Computed values

decomposition step of surface-bound cyclic C(CH$_{2}$CH$_{3}$)CH$_{2}$CH$_{2}$CH$_{2}$CH to cyclic C(CH$_{2}$CH$_{3}$)CH$_{2}$CH$_{2}$CHCH plus adsorbed H on Ru(10$\bar{1}$1); optB88-vdW//rev-vdW-DF2 (remark: the same calculation in rev-vdW-DF2 missed its lab check); forward barrier E$_{a}$,fwd, referenced to the adsorbed reactant: 0.35 eV; transition-state energy referenced to the vapour-phase reactant: -1.35 eV
ring cleavage of surface-bound cyclo[CH(O)CHCHCHCH] to give the open-chain species CHCHCHCH(CH)O* on Mo(111); RPBE//rev-vdW-DF2; forward barrier E$_{a}$,fwd, referenced to the adsorbed reactant: 1.15 eV
scission of surface-bound CHC(O)CCHCHC into surface-bound CCHCHCCO and CH on Rh(211); rev-vdW-DF2 (remark: this method missed its lab check); forward barrier E$_{a}$,fwd, referenced to the adsorbed reactant: 0.92 eV
ligand dissociation step on Ir(211) (BHOC(CF$_{3}$)(CHC(CF$_{3}$)(O))* → hfac* + BH*), hfac: hexafluoroacetylacetonate; r2SCAN+rVV10//rev-vdW-DF2 (remark: the same calculation in rev-vdW-DF2 missed its lab check); forward barrier E$_{a}$,fwd, referenced to the adsorbed reactant: 0.95 eV